Computed values

At the DFT-HSE06 level, Se on N's site in β-Si3N4 (P63/m) (charge +2, spin 1/2, on the N site with 3 Si at a mean 1.73 Å, about C3h symmetry, nucleus: Si with 4 N at 1.72 to 1.74 Å, 4.4 Å from the atom with the most spin, mean of 6 alike) (remark: the isotropic part lacks core polarization) shows a ²⁹Si isotropic hyperfine coupling constant of 0.49 MHz and an anisotropic ²⁹Si hyperfine constant b (A∥ = a + 2b) of -0.13 MHz.